- Co2Pt, (001) film, about 11 Å thick, with Rh for the outermost Co: DFT-LDA work function Φ 5.6 eV
- Chevrel-phase Mo$_{3}$S$_{4}$, carbon-for-sulfur substitution (4-fold site), 1 in 16: PBE0-1/3 (remark: doubtful: the k-mesh, or the interpolation on it, may be too coarse) calculated maximum gap around the Fermi energy 1.103 eV, calculated E$_{gap}$ (HOMO-LUMO) 1.103 eV [observed: undoped Mo3S4 (Mo6PbS8 type, R-3): band gap = 0 eV (a metal, no gap)]
- ordered Pt$_{2}$Al$_{1.5}$In$_{1.5}$ (No. 8): rSCAN (remark: doubtful: it includes the strain energy of another functional's geometry) enthalpy of formation -0.8 eV atom⁻¹
- ScInS3 (Cmc21): HSE06+D3 calculated E$_{g}$ 2.8 eV
- IrNi$_{2}$Sb$_{6}$ (No. 162), (11$\bar{2}$0) surface plane, 9.9 Å film: GGA-PBEsol calculated E$_{g}$ 0.0 eV
- ScPdNi2 (P4/mmm), Ag substituting for Pd, 1 in 8: r²SCAN N(E) within ~0.4 eV of E$_{F}$ 0.630 states/eV per atom, maximum local spin moment 0.322 μ_B
- Ti$_{3}$Sn$_{6}$S$_{6}$P$_{2}$Se$_{10}$ (No. 8), far pair: r2SCAN+D3(BJ) (remark: doubtful: it includes the strain energy of another functional's geometry) energy change ΔE on forming the pair from isolated defects -0.556 eV
- YLuS$_{3}$ (No. 63): r²SCAN effective mass of electrons 0.56 mₑ